First-principles data

When pseudomorphic Rh on clean Ta-terminated θ-TaN(0001) (3 monolayers) is calculated with r2SCAN+rVV10 (remark: the slab's magnetism may be an artefact), the work function is 4.73 eV, the shortest distance from the first layer to substrate Ta is 2.70 Å, the Bader charge per atom of the first layer is -0.51 e, the magnitude of the top layer's Hirshfeld spin moment per atom is 1.48 μB and the top layer's d-band centre relative to the Fermi level is -1.67 eV.